First-principles data

Experimentally, LiZnAs (F-43m) has a band gap of 1.51 eV. When lithium zinc arsenide [Pnma] is calculated with r2SCAN, the smallest direct gap of the r2SCAN band structure underlying the model is 0.84 eV.